Within r²SCAN+rVV10, the reaction Zr(CF3COO)4* → Zr vacancy + Zr(CF3COO)4(g) at a top Zr atom (originally bonded to 6 F) on ZrF4(100) in the β phase (simulation cell with a 1.54 nm² cross-section parallel to the surface) (remark: not checked against measurements; a state may be metastable) is found to have a desorption energy of the volatile etch product of 4.55 eV.
Within GGA-PBEsol, the Σ65 (810)[001] symmetric tilt grain boundary in fcc Ir (remark: not checked against measurements) is found to have a work of separation per unit area of 4.84 J/m^2.
An ordered monolayer of the amine C4H11N (R-NH2 → RNH2*, R = butyl) on bare anatase TiO2(101) (3.45 molecules per nm², 2 per cell) was studied in optB88-vdW on rev-vdW-DF2 geometries (remark: not checked against measurements), where its energy of reaction per attached molecule starting from the unfunctionalised substrate and the gas (negative if downhill) equals -1.68 eV.
A V atom (in Cl2OV; bonded to O and 2 Cl, and to O of the surface) of the adsorbed product of the step O-H* + VOCl3 → O-VOCl2* + HCl on (101)-oriented α-cristobalite SiO2 with a single-silanol surface concentration of 4.9 × 10¹⁴ cm⁻² (surface coverage 0.61 nm⁻²) was studied in r²SCAN ΔSCF on r²SCAN+rVV10 geometries (remark: not checked against measurements; the product may have lower forms; less sure for a transition metal in a compound), where its initial-state part of the V 2p3/2 shift (relative to V bonded to O and 3 Cl in gaseous VOCl3) equals 0.18 eV.
Within r²SCAN ΔSCF, an O atom (neighbours Zn at 1.97 Å (which has 3 O), Zn at 1.97 Å (4 O), Zn at 1.98 Å (4 O), In at 2.13 Å (5 O); 3.66 Å from the defect) at an O vacancy holding one H (charge +1; as H on metal; the missing O was bonded to 1 In and 3 Zn; nearest metals Zn at 1.9 Å, Zn at 2.0 Å, In at 2.4 Å, Zn at 2.8 Å and Zn at 3.1 Å) in a-In-Zn-O (cation ratio In:Zn = 1:5) (remark: not checked against measurements; a learned potential made the glass; without the cell's charged background, about 0.2 eV higher per unit of positive charge) is found to have a ΔE_B(O 1s) with respect to the pristine-film O average of 0.62 eV.
An O atom (bonded to 1 In, 2 Ga and 1 Zn; 3.53 Å from the defect) at interstitial H (charge -1; as a hydroxyl; nearest metals Ga at 2.4 Å, Ga at 2.5 Å, Zn at 2.5 Å, Ga at 2.8 Å and In at 2.8 Å) in a-InGaZnO4 model prepared by cooling at 3 K/ps was studied in r²SCAN (remark: such values missed their lab check; a learned potential made the glass; the structure isn't a minimum in HSE06; metals trap two of the electrons, and in HSE06 such forms are almost never as stable as charge +1; includes a lasting rearrangement of the glass), where its C_Q(¹⁷O) equals -4.19 MHz and its asymmetry parameter of the nuclear quadrupole interaction equals 0.80.
Within RPBE//r²SCAN+rVV10, the reaction Mg(C5H5)2(g) → MgC5H5* + C5H5* (dissociative adsorption; MgC5H5 goes to the Ga atom and C5H5 to the As atom) at two top atoms that surface each other across a trough (bare Ga and bare As) on clean GaAs (110) facet (cell cross-section 1.35 nm² parallel to the surface) (remark: r2SCAN+rVV10 missed its lab check on barriers; a lower path may exist) is found to have an E_a (relative to an intermediate) of 2.03 eV, a relative energy of the transition state (zero = separated reactants) of 2.45 eV, a barrier for the reverse reaction of 0.46 eV and an overall energy barrier (largest rise from any state to a later one) of 2.45 eV.
Within r²SCAN, Al0.75Sc0.25N (wurtzite), La content 8.33% of cation sites ((0001) layer biaxially strained by +1%, one quasi-random Al32Sc12La4N48 structure, one polar domain) (remark: the same calculation in r2SCAN+rVV10 missed its lab check) is found to have a d33,f (clamped film, out-of-plane) of 11.09 pm/V.
A C atom (bonded to 3 H and C, and to Ru of the surface) of intact adsorbed acetylacetone (enol) on bare Ru(0001) (coverage 0.99 per nm²) was studied in PBEsol ΔSCF on r²SCAN+rVV10 geometries (remark: its lab check passed, but had no case like this), where its C 1s XPS peak position on a Fermi-referenced binding-energy scale calibrated with one measured line equals 284.97 eV.
the gas-phase dissociation Rh(Me-amd)(cod)⁺ → Rh(Me-amd)⁺ + cod (Me-amd: N,N'-dimethylacetamidinato, cod: 1,5-cyclooctadiene) was studied in ωB97M-V//ωB97X-D3(BJ) (remark: not checked against measurements), where its dissociation energy D_0 equals 3.42 eV.
Within optB88-vdW//rev-vdW-DF2, Al(N(CH3)2)F adsorbed on Al/Rh-terminated RhAl(110) (remark: the same calculation in rev-vdW-DF2 missed its lab check) is found to have a formation energy relative to Al(s), CH4(g), NH3(g), HF(g) and H2(g) of -2.21 eV.
Within HSE06 on r²SCAN+rVV10 geometries, Zr in place of Hf at the 180° domain wall on (010) in polar orthorhombic (Pca21) HfO2 (with the tetragonal pattern kept and the polar layers in register, at -1% biaxial strain across the polar axis, charge 0, defect at (0, 0, 0) of the non-polar parent's cell, one defect per 53 Å² of wall, wall moving with oxygen staying in its cation tetrahedron) (remark: not checked against measurements) is found to have an E_a for the wall step through the defect, easier direction of 0.153 eV, an E_b (wall step through the defect, harder direction) of 0.175 eV, an overall energy barrier for the domain wall to pass the defect, easier direction of 0.217 eV, a maximum cumulative energy rise as the domain wall passes the defect, harder direction of 0.217 eV and a domain-wall propagation barrier in the absence of the defect, at equal wall area of 0.193 eV.
The reaction [C4H8O]H* + Hf(NMe2)4 → [C4H8O]Hf(NMe2)3* + HNMe2 (Hf(NMe2)4 = tetrakis(dimethylamido)hafnium) at a full inhibitor layer of butanal (bound by butanal + H* → C4H9O*; 3.0 per nm²), less one molecule per cell, on monoclinic ZrO2(-111), hydroxylated (4.5 bridging OH per nm²) (1.33 nm² surface unit cell, gas-phase pressure of 10 Pa) was studied in transition-state theory on r²SCAN+rVV10 (remark: not checked against measurements; an unconfirmed saddle; with estimated vibrations), where its log10 A (s⁻¹), reaction from the adsorbed state, 250 °C equals 13.1 and its log10 of the rate constant from the adsorbed state in s⁻¹ at 250 °C equals 1.8.
Within LAK on r²SCAN geometries, an O atom (bonded to 1 In and 2 Ga; 3.73 Å from the defect) at interstitial H (charge -1; as a hydroxyl; nearest metals Ga at 2.3 Å, In at 2.5 Å, In at 2.8 Å, In at 3.1 Å and In at 3.4 Å) in a-In-Ga-O (cation ratio In:Ga = 1:1) (remark: such values missed their lab check; a learned potential made the glass; metals trap two of the electrons, and in HSE06 such forms are almost never as stable as charge +1; includes a lasting rearrangement of the glass) is found to have a C_Q(¹⁷O) of 5.95 MHz.
Within PBEsol + non-self-consistent spin-orbit coupling on rescaled r²SCAN geometries, a free-standing (111) slab, 1.32 nm thick, of Rh (Fm-3m, no. 225) (6-layer slab) (remark: functionals differ widely on its moments) is found to have an electronic density of states at the Fermi energy, N(E_F) of 1.49 states/(eV atom).
Within r²SCAN-D4//ωB97X-D3(BJ), the gas-phase reaction RuO4 + Si(OH)(OSiH3)3 → RuO3(OSi(OSiH3)3)(OH) (second reactant: a molecular model of a lone silanol; surface modeled: silica) (remark: not checked against measurements; a species has a lower, rearranged form) is found to have a Δ_rH(298 K) of 80.6 kJ mol⁻¹.